First-principles data

- YLu2TaO7 (Cmcm): r2SCAN mean electron mass 1.19 m_e